- PdPtAl4 [P4/mmm]: SCAN+rVV10 mixing enthalpy with respect to Fm-3m PdAl2 and Fm-3m PtAl2 1.311 meV per atom